First-principles data

Calculations on Ca2 Ga1 Sn1 (space group P2_1/m) with r2SCAN yield a C_abs/V of a small sphere in water (400–700 nm) of 14 μm²/μm³ and a C_abs/V of a small sphere in water (700–1350 nm) of 5.3 μm²/μm³.